crystal & functional & shortest O-Pt distance (adsorbate O, surface Pt) [Å] & shortest C-Pt distance (adsorbate C, surface Pt) [Å] & internal O-C bond length of the adsorbate [Å] & maximum C-C bond length within the adsorbate [Å] \\
\hline
Pt(111) with adsorbed cyclo-C(O)CH$_{2}$CH$_{2}$CHCHCH$_{2}$CH$_{2}$CH & rev-vdW-DF2 & 2.12 & 2.11 & 1.26 & 1.55 \\